Simulation summary

rhombohedral AlAsGa6P6 in R3m, In replacing Ga (site 3 of 6), 1-in-18 replacement by HSE06 (remark: doubtful: it includes the strain energy of another functional's geometry) -> substitutional energy 0.5 eV
orthorhombic Ag2S4SnSr in I222 by GGA-PBEsol -> mean atomic volume 23 Å³ per atom
triclinic Cl3H4KMnO2 in P-1, S replacing O (site 2 of 2), 1-in-8 replacement by GGA-PBEsol -> calculated max. energy gap near E_F 1.975 eV, calculated gap between the highest occupied and lowest unoccupied levels 1.975 eV
cubic Ru2VZn in Fm-3m, neutral vacancy on the Zn sublattice, 32-atom simulation cell, with respect to the elemental phases by PET-MAD-S 1.6 (machine-learned potential) -> formation energy E_f 2.6 eV